Computed values

1. gas-phase dissociation SiH2(NHMe2) → SiH(NHMe2) + H: r2SCAN-D4//ωB97X-D3(BJ) (remark: not checked against measurements) bond dissociation energy D_0 3.19 eV
2. Ta(N(CH3)2)5(NH) adsorbed on N-terminated ε-TaN(10-11): RPBE//rev-vdW-DF2 (remark: the same calculation in rev-vdW-DF2 missed its lab check) energy of formation from Ta(s), CH$_{4}$(g), NH$_{3}$(g) and H$_{2}$(g) 11.73 eV
3. Ge(100)-2×1 with both atoms of every dimer capped by a single H, reaction Ge-H* + Sn(NMe2)4 → Ge-Sn(NMe2)3* + HNMe2 (ligand exchange on a hydrogen-ended surface), 1.28 nm² slab cell: RPBE//r2SCAN+rVV10 (remark: not checked against measurements) activation energy from the adsorbed state 0.27 eV, transition-state energy relative to the separated reactants 0.95 eV, reverse barrier height with respect to the products in their adsorbed state 0.70 eV, overall reaction barrier, maximum energy rise from any state to a subsequent state, including product desorption 0.95 eV
4. the reaction Mo((CH3)3CN)2(N(CH3)2)2* → Mo(CH3C(CH2)(CH3)N)((CH3)3CN)(N(CH3)2)2* + H* on Mo(110) precovered with 9.1 H per nm², 1.75 nm² cell: rev-vdW-DF2 transition-state C–H bond length for the bond being broken 1.56 angstrom, absolute value of the transition-state imaginary frequency, frozen slab 1078 cm^-1, q$_{Bader}$(ads) at the TS -1.73 e, ΔE$_{ZPE}$‡ for the forward reaction -0.16 eV
5. rhodium aluminide (RhAl) (space group Pm$\bar{3}$m), unsupported Ø 0.98 nm nanowire with [110] axial orientation, made, wire stoichiometry Al$_{12}$Rh$_{12}$, 24 atoms in the 1D unit cell, temperature 300 K, axial current flow: PBEsol + non-self-consistent spin-orbit coupling on rescaled r2SCAN geometries (remark: not checked against measurements) ballistic conductance G with a rigid -0.2 eV shift of the Fermi level 5.05 G₀, ballistic conductance G with a rigid -0.1 eV shift of the Fermi level 5.94 G₀, ballistic conductance G with a rigid +0.1 eV shift of the Fermi level 5.44 G₀, ballistic conductance G with a rigid +0.2 eV shift of the Fermi level 7.02 G₀
6. the gas-phase ion-pair formation e⁻ + 1-C4H8 → CH3CH2CHCH⁺ (rearranged) + H⁻ + e⁻, parent molecule: 1-butene: ωB97M-V//ωB97X-D3(BJ) (remark: not checked against measurements) thermochemical reaction threshold ΔE(0 K) 11.00 eV
7. (0001) surface of fluorinated α-Al$_{2}$O$_{3}$, 15.3 F atoms/nm², ligand transfer F* + SiCl3(CH3) → Cl* + SiFCl2(CH3), which hands Cl to a top Al atom (originally bonded to 3 O and 3 F), lateral cell area of 1.37 nm²: r2SCAN+rVV10 (remark: not checked against measurements; a surface atom is also pulled from its site) ΔE$_{rxn}$ (separated reactants → adsorbed products, before desorption) 1.72 eV
8. substrate-free ZrO$_{2}$ film 5 cation layers thick, cut parallel to the (101) plane of the monoclinic P21/c crystal, zero adsorbate coverage: r2SCAN+rVV10 (remark: not checked against measurements) surface formation energy (mean of both faces) 1.91 J/m2, E − E(bulk monoclinic P21/c) 990.7 meV per cation, vacuum-level difference ΔE$_{vac}$ between the two sides (absolute value) 0.00 eV
9. NH$_{2}$ adsorbate layer on the Si termination of hexagonal MoSi$_{2}$(10$\bar{1}$1), simulation cell of 1.07 nm² in the surface plane: r2SCAN+rVV10//rev-vdW-DF2 (remark: not checked against measurements; the surface itself rearranges) average formation energy per adsorbate at a coverage of 7.5 nm⁻², relative to gas-phase NH$_{3}$ and H$_{2}$ -0.91 eV, average formation energy per adsorbate at a coverage of 9.4 nm⁻², relative to gas-phase NH$_{3}$ and H$_{2}$ -0.82 eV, average formation energy per adsorbate at a coverage of 11.2 nm⁻², relative to gas-phase NH$_{3}$ and H$_{2}$ -0.77 eV, average formation energy per adsorbate at a coverage of 12.2 nm⁻², relative to gas-phase NH$_{3}$ and H$_{2}$ -0.71 eV, average formation energy per adsorbate at a coverage of 13.1 nm⁻², relative to gas-phase NH$_{3}$ and H$_{2}$ -0.60 eV
10. adsorbate-free Ir(111), surface Ir atom (bonded to 9 Ir, and to Cl of the adsorbate; level with the adsorbate-free surface's top heavy atom; one of 3 alike) beside reacted SiHCl3 (split into Cl2Si (on Ir), H (on Ir) and Cl (on Ir)), surface coverage 0.98 nm⁻²: r2SCAN ΔSCF on r2SCAN+rVV10 geometries (remark: its lab check passed, but had no case like this; other products may be lower) Ir 4f7/2 core-level binding energy (CLBE, Fermi-level reference, aligned to one measured peak) 60.46 eV, XPS chemical shift of Ir 4f7/2 from the substrate component -0.35 eV, Ir 4f7/2 initial-state shift vs. the substrate line -0.34 eV, final-state relaxation term in BE(Ir 4f7/2) − BE(substrate Ir 4f7/2) -0.01 eV
11. Pt$_{2}$Al$_{3}$ (space group P$\bar{3}$m1), random distribution of platinum vacancies, 15% of Pt sites, equivalent to 6.0 per 100 total lattice sites: r2SCAN on PBEsol geometries electronic density of states at the Fermi energy, N(E$_{F}$) 0.19 states/(eV atom)
12. gas-phase reaction CH3C(O)OH + Si(NH2)4 → NH3 + Si(NH2)3(OC(O)(CH3)), second reactant: a molecular model of an amino group; surface modeled: silicon nitride: transition-state theory with Eckart tunneling on PW6B95-D3(BJ)//ωB97X-D3(BJ) (remark: not checked against measurements; overstated, as the saddle lies below the reactants) log₁₀[k$_{∞}$(100 °C)/(cm³ molec⁻¹ s⁻¹)] -13.1, log₁₀[k$_{∞}$(200 °C)/(cm³ molec⁻¹ s⁻¹)] -13.5, log₁₀[k$_{∞}$(300 °C)/(cm³ molec⁻¹ s⁻¹)] -13.7, log₁₀[k$_{∞}$(400 °C)/(cm³ molec⁻¹ s⁻¹)] -13.9
13. gaseous GeClBr3, name: tribromochlorogermane: PBE0-D3(BJ)//ωB97X-D3(BJ) (remark: not checked against measurements) adiabatic ionization potential 10.22 eV, vertical EA 1.27 eV, adiabatic electron affinity (EA_a) 2.29 eV, anion VDE 3.44 eV
14. a-Si$_{3}$N$_{4}$ slab terminated by NH$_{2}$ (4.3 nm⁻²) and NH (4.3 nm⁻²), reaction N-H* + WCl5 → N-WCl4* + HCl, at a gas pressure of 10 Pa, in a 1.16 nm² simulation cell: transition-state theory on rev-vdW-DF2//r2SCAN+rVV10 (remark: this method missed its lab check on sticking probabilities; includes a surface proton's move; its edge-sharing tetrahedra may be unusually reactive; one patch of a glass that a learned potential made; other bonds change too; the slab has a lower form) log10 of net reaction events per site per second at 150 °C, disregarding competing reactions 3.9, log10 of net reaction events per site per second at 250 °C, disregarding competing reactions 4.1, log10 of net reaction events per site per second at 350 °C, disregarding competing reactions 4.0, log10 of net reaction events per site per second at 450 °C, disregarding competing reactions 4.0
15. wurtzite GaN doped with 4.17% B on the cation sites, (0001) film, -2% biaxial strain, Ga$_{46}$B$_{2}$N$_{48}$ SQS cell, homogeneous polarization switching via the h-BN-like structure: r²SCAN (remark: not checked against measurements) energy barrier for polarization reversal 604.3 meV per formula unit, energy of the switched state referenced to the as-built state, dopants staying on the same sites 0.0 meV per formula unit
16. pair of neutral Br and Ba atoms in vacuum, lowest state found, E(AB) − E(A) − E(B): scalar-relativistic MP2 (remark: not checked against measurements) E$_{int}$ at R = 0.4 Å 5283.6 eV, E$_{int}$ at R = 0.45 Å 3747.3 eV, E$_{int}$ at R = 0.5 Å 2756.6 eV, E$_{int}$ at R = 0.6 Å 1601.8 eV, E$_{int}$ at R = 0.8 Å 585.2 eV, E$_{int}$ at R = 0.9 Å 373.0 eV
17. cluster of 6 Ta atoms on W(110), no reaction with the surface: RPBE (remark: the same calculation in r2SCAN+rVV10 missed its lab check) energy of the heaped or upright form less the flat-lying form 1.15 eV
18. bare (001) face of TiSi$_{2}$ in the C54 structure (Strukturbericht notation), reaction MoCl5 → MoCl4* + Cl* at a full inhibitor layer of butylphosphonic acid (bound by BuPO3H2 → PC4H10O3* + H*; 3.8 per nm²), less one molecule per cell,, lateral cell area: 1.57 nm²: r2SCAN+rVV10 (remark: not checked against measurements; an unconfirmed saddle; other bonds change too; the slab has a lower form) transition-state energy relative to the separated reactants -2.85 eV, ΔE$_{TS}$, inhibited minus uninhibited surface, each at its best site 4.40 eV
19. B1-phase Ga$_{0.75}$Sc$_{0.25}$N with In occupying 4.17% of cation sites, cell and ions relaxed to zero stress, single Ga$_{34}$Sc$_{12}$In$_{2}$N$_{48}$ SQS cell: r²SCAN (remark: the same calculation in r2SCAN+rVV10 missed its lab check) energy relative to the wurtzite phase 523.6 meV per formula unit
20. gas-phase dissociative ionization e⁻ + CH2=CHCN → C2H3 + CN⁺ + 2 e⁻, parent molecule: acrylonitrile: PBE0-D3(BJ)//ωB97X-D3(BJ) thermochemical reaction threshold ΔE(0 K) 19.70 eV
21. rutile TiO2 with 2 Ga for Ti and 1 O vacancy in 8 formula units, lowest arrangement found, (110) film clamped to the lattice of IrO2, space group P1, the ideal rutile cell's axes a ≤ b: LDA (remark: not checked against measurements; for one orientation of the dopants; the cell is polar, so this may be a frozen ferroelectric's response; undoped rutile TiO2 comes out much too soft; includes local shifts around the defects) ionic contribution to the polarization based on formal charges 18.5 μC cm⁻²
22. reaction of HF with Sn(OH)$_{2}$F–OSn(OH)$_{3}$ (model compound for SnO$_{2}$) that cleaves the Sn–O linkage in aqueous solution, 3 additional explicit water molecules, 1 M etchant, pathway in which the metal first binds the incoming group: ωB97M-V/SMD//B3LYP-D4 (remark: this method missed its lab check; rough, as its top isn't a saddle; the metal has fewer neighbors than in many solids, so may react far more easily than its film; the metal may hold too few waters; ωB97M-V's barriers on metals are below measured ones; forms with a further bridge, which can be much lower, were left out) effective activation Gibbs energy at 25 °C (maximum rise above the lowest preceding minimum, reactants included) 59.5 kJ mol⁻¹, log10 k (Eyring, per bond, k in s⁻¹, 25 °C, 1 M etchant) 2.4
23. (2×1)-reconstructed Si(100) surface with each dimer atom capped by one Cl, C atom (in C4H12N2Sn; bonded to 3 H and N; one of 4 alike) of reacted Sn(NMe2)4 (split into C4H12Cl2N2Sn (with Cl2 from the slab, with no bond to the surface) and 2 × C2H6N (on Si)), surface coverage 0.85 nm⁻²: HSE06 ΔSCF on r2SCAN+rVV10 geometries (remark: its lab check passed, but had no case like this; other products may be lower) C 1s BE (vs. E$_{vac}$ of the adsorbate-free surface, one-point calibration to experiment) 290.95 eV
24. fcc Cu(111) / AlNi-terminated Cmmm Ni5Al3(001) junction, lowest layer listed first, 14 and 3 surface cells matched, strain within 2.5%, close-packed rows parallel: r2SCAN + Landauer transport (remark: this method missed its lab check on sharp joins of pure metals; an idealized interface; it has moments that may be an artifact) area-specific resistance 1.48 fΩ m², average electron reflection coefficient, incident from the bottom Cu 67.4 %, ⟨R⟩ from the top Ni$_{5}$Al$_{3}$ side 40.9 %, Landauer conductance per unit area 0.3655 ×10¹⁵ S/m²